Simulation summary

DD-PBE0 on HSE06 geometries run on sinoite (disilicon dinitride oxide), (B_Si + N_O) complex, charge -1, spin 1/2, about C1 symmetry, nucleus: N with 1 B at 1.60 Å and 2 Si at 1.70 to 1.71 Å, 2.43 Å from the atom with the most spin finished: isotropic ¹⁴N hfcc = 16.0 MHz, dipolar hyperfine coupling T of ¹⁴N (A∥ = A_iso + 2T) = 3.03 MHz, ¹⁴N nuclear quadrupole coupling constant = -2.26 MHz, site spin magnetisation (Voronoi-cell integration) = 0.055 electrons
HSE06 run on wurtzite GaN (P63mc), Sn on Ga's site next to a vacancy of N, charge +1, spin 1/2, about C1 symmetry, nucleus: N with 3 Ga at 1.95 Å and 1 Sn at 2.10 Å, 5.05 Å from the atom with the most spin finished: isotropic ¹⁴N hfcc = 24.1 MHz, dipolar hyperfine coupling T of ¹⁴N (A∥ = A_iso + 2T) = 2.25 MHz, ¹⁴N nuclear quadrupole coupling constant = 0.68 MHz, quadrupolar asymmetry parameter η_Q = 0.49, site spin magnetisation (Voronoi-cell integration) = 0.049 electrons, s contribution to the site's PAW-sphere spin magnetisation = 0.008 electrons
PBEsol on HSE06 geometries run on wurtzite aluminum nitride (P6_3mc, no. 186), (Hf_Al + V_N) complex, charge 0, spin 1, about Cs symmetry, nucleus: N with 4 Al at 1.87 to 1.92 Å, 3.63 Å from the atom with the most spin, mean of 2 alike finished: isotropic ¹⁴N hfcc = 8.54 MHz, dipolar hyperfine coupling T of ¹⁴N (A∥ = A_iso + 2T) = 1.19 MHz, ¹⁴N nuclear quadrupole coupling constant = -0.14 MHz, site spin magnetisation (Voronoi-cell integration) = 0.054 electrons
HSE06 run on beta-Si3N4 (P63/m), Hf on Si's site next to Mg on Si's site, charge -1, spin 1/2, about Cs symmetry, nucleus: N with 1 Si at 1.69 Å, 1 Hf at 1.98 Å and 1 Mg at 2.01 Å, with the most spin finished: isotropic ¹⁴N hfcc = 18.3 MHz, dipolar hyperfine coupling T of ¹⁴N (A∥ = A_iso + 2T) = 34.7 MHz, ¹⁴N nuclear quadrupole coupling constant = 5.72 MHz, quadrupolar asymmetry parameter η_Q = 0.35, site spin magnetisation (Voronoi-cell integration) = 0.740 electrons, s contribution to the site's PAW-sphere spin magnetisation = 0.016 electrons